crystal; case; method; remark; result
H/Si(001)-(2×1), H-covered everywhere but the reaction site; "reaction Si2H6(g) → SiH3* + SiH3* (dissociative adsorption; SiH3 goes to the Ge atom and SiH3 to the Si atom) at neighbouring atoms of two dimers in one row (bare Si and bare Ge), 2.36 nm² supercell"; transition-state theory on rev-vdW-DF2//r²SCAN+rVV10; r2SCAN+rVV10 missed its lab check on barriers; "log10 of the rate constant of crossing the barrier in s⁻¹ (from the adsorbed state, 800 °C) 10.2; log10 of the rate constant of crossing the barrier in s⁻¹ (from the adsorbed state, 1000 °C) 10.5"
H-terminated Si(001)-(2×1) stepped surface whose SB step edges are rebonded; "reaction AsH3(g) + H* → AsH2* + H2(g) (exchange with a surface group; the two bonds swap partners) at a surface Si atom that is rebonded to a step, 4.73 nm² supercell"; transition-state theory on HSE06-D3(BJ)//r²SCAN+rVV10; "not checked against measurements; a lower path may exist"; "log10 of the rate constant of crossing the barrier in s⁻¹ (from the adsorbed state, 800 °C) 2.0; log10 of the rate constant of crossing the barrier in s⁻¹ (from the adsorbed state, 1000 °C) 3.6"
α-quartz SiO2(0001) with 9.7 geminal silanols per nm²; etch step (*O)2SiF(OH) + HF(g) + HF(g) → (*O)SiF2(OH) + *OH + HF(g) (HF breaking the Si-O back bond, with a second HF as the proton's relay), 1.44 nm² cell; transition-state theory on r²SCAN+rVV10; "this method missed its lab check on barriers; a higher saddle may lie on the way; the saddle may be that of another motion"; "log10 of the rate constant of crossing the barrier in s⁻¹ (from the adsorbed state, 25 °C) -15.4; log10 of the rate constant of crossing the barrier in s⁻¹ (from the adsorbed state, 250 °C) -3.6; log10 of the rate constant of crossing the barrier in s⁻¹ (from the adsorbed state, 600 °C) 2.6"